Crystal; Symmetry; System; Functional; Result
trigonal Sr4Ca6(O2)(PO4)6; P-3; -; DFT-HSE06; "computed Eg^dir 4.87 eV; computed band gap with SOC 4.86 eV"
cubic TiGa3; Pm-3m; -; DFT-r2SCAN; heat of formation -0.33 eV/atom
Fe3GaTe2; P63/mmc; compare: mixture; DFT-PBEsol; "V0 (PBEsol) 18.59 Å^3/atom; E_f (PBEsol) -0.143 eV/atom; highest PBEsol on-site magnetic moment 2.20 μ_B"
monoclinic Hg12Zn5RhO18; Cm; -; DFT-r2SCAN; heat of formation -0.62 eV/atom
monoclinic Y3Sc7O14; Cm; (10-3) facet; DFT-PBEsol; surface energy 1.35 J m⁻²
monoclinic Y2Zr2N3; C2/m; -; DFT-r2SCAN; "volumetric mass density 6.16 g/cm^3; formation energy ΔEcp relative to the most competing phases 42 meV atom⁻¹; atomization energy per atom 6.53 eV/atom; density of states at the Fermi level 0.33 per eV per atom"
LiCu4Mg5(SO4)5F5; P-1; -; DFT-r2SCAN; "volumetric mass density 3.43 g/cm^3; formation energy ΔEcp relative to the most competing phases 67 meV atom⁻¹"
K3LuF6; Ia-3; -; r2SCAN+rVV10; heat of formation -3.56 eV/atom
Ca2LaTaO6; R3; -; DFT-r2SCAN; volume 13.9 Å^3/atom
orthorhombic CaGa2Se2S2; Cccm; -; r2SCANh; "computed Eg^dir 3.42 eV; volumetric mass density 3.99 g/cm^3; formation energy ΔEcp relative to the most competing phases 27 meV atom⁻¹"
tetragonal Fe5Si2Te2; P42/m; -; a learned potential, on slabs that it relaxed and DFT didn't; "Wulff-averaged surface energy from slabs optimized by a machine learning interatomic potential without DFT relaxation 0.67 J m⁻²; fractional contribution of the dominant facet family to the Wulff surface area, using MLFF-relaxed rather than DFT-relaxed slabs 59 %; flatness of the equilibrium crystal shape from slabs relaxed with a machine-learning potential rather than DFT 1; elongation of the equilibrium crystal shape from slabs relaxed with a machine-learned potential rather than DFT 1.43; Wulff shape sphericity (MLIP-relaxed slabs, no DFT relaxation) 0.88"
orthorhombic MnGe7V8O32; Fmm2; -; r2SCAN+U; "elastic shear modulus 140 GPa; elastic modulus 356 GPa"
Mg5Co2O8; Immm; -; r2SCAN+U; heat of formation -2.41 eV/atom
tetragonal SrCa3O2(O2)2; P4/nmm; -; r2SCAN+rVV10; "volumetric mass density 3.82 g/cm^3; formation energy ΔEcp relative to the most competing phases 60 meV atom⁻¹; atomization energy per atom 5.13 eV/atom"
monoclinic Ca12Hf5GeO24; P2/m; -; DFT-HSE06; computed band gap 4.92 eV
D019 Fe3Sn; -; (11-20) facet; DFT-r2SCAN; WF 4.15 eV